Calculated properties

Compound & System & Theory & Remark & Bader charge of the attacked Nb [e] & Bader charge of the leaving O [e] \\
\hline
amorphous Nb2O5 network & reaction Nb-O + H2 → Nb-H + H-O of one molecule with one Nb-O bond, at one 1.88 Å bond picked for a low transition state and for a low product, with the attacked Nb bonded to 5 O, and the leaving O to 2 Nb at an angle of 99° to the bond, before the molecule comes & r2SCAN+rVV10 & a learned potential made the glass & 2.70 & -1.07 \\